| Compound | Symmetry | Theory | Bulk modulus B [GPa] |
|---|---|---|---|
| N1 P1 Ti3 | Cmcm | r2SCAN meta-GGA | 202 |
| OsCu63 | Fm-3m | r2SCAN meta-GGA | 166 |
| Al3 Fe1 Mn2 | P4/mmm | r2SCAN meta-GGA | 120 |
| Ag1 Nd5 Te4 | I4/m | r2SCAN meta-GGA | 60 |
| Ge2 La1 Mg6 | C2/m | r2SCAN meta-GGA | 49 |
| Cd1 Mg1 S2 | P-4m2 | r2SCAN meta-GGA | 60 |
| Ba1 O8 Ru2 | C2/m | r2SCAN meta-GGA | 31 |
| Ni1 P2 Th2 | P63/mmc | r2SCAN meta-GGA | 136 |
| In2 O6 Sn1 Zn1 | Ibca | r2SCAN meta-GGA | 166 |
| CsCl-type LiAg | - | r2SCAN meta-GGA | 46 |
| Ga2 Sc7 Te2 | Imm2 | DFT (PBEsol) | 75 |
| Ni1 O2 Rb2 | I4/mmm | r2SCAN meta-GGA | 29 |
| Ag1 P2 Sc1 Se6 | P-31c | r2SCAN+D4 | 27 |
| Bi1 F3 | Pnma | r2SCAN+rVV10 | 101 |
| Sm5Ir3 | P4/ncc | r2SCAN meta-GGA | 81 |
| Ir7 N16 Pt1 | P1 | r2SCAN meta-GGA | 356 |
| Bi1 Te3 Zr4 | Pmmn | r2SCAN+D4 | 45 |
| MgZn3Ga2 | Immm | r2SCAN+rVV10 | 73 |
| N3 Ti3 V2 | I4/mmm | r2SCAN meta-GGA | 261 |
| Cu2 S2 Sn1 Te2 Zn1 | C2 | r2SCAN+rVV10 | 66 |
| Hg5 In2 S8 | C2 | r2SCAN meta-GGA | 42 |
| Sr3Pd4P4 | Immm | r2SCAN meta-GGA | 93 |
| Cl1 Cr1 Te1 | P3m1 | r2SCAN+rVV10 | 27 |
| Ti7SiN8 | Fm-3m | DFT (PBEsol) | 292 |